Calculated properties

Q: What does r²SCAN+rVV10 give for HfCp(NMe2)3 adsorbed on amorphous SiO2 with 4.1 OH per nm² (coverage 0.69 per nm², intact) (remark: this method missed its lab check; one small patch, and a learned potential made the glass; the surface is metastable, as it has a lower form; at best metastable, as a reacted form is lower in r2SCAN+rVV10)?
A: The adsorption energy (negative if bound) is -1.32 eV.